* Ca₃Ag₃As₂P [P6̄, No. 174]: r2SCAN highest phonon frequency at q = 0 for the cell used in the calculation 249.6 1/cm, enthalpy of mixing ΔH_mix from the P6̄2m end members CaAgP and CaAgAs 0.662 meV/atom
* Sn [Cmcm, No. 63]: PET-MAD-S 1.6 (machine-learned potential) highest phonon frequency at q = 0 for the cell used in the calculation 184.2 1/cm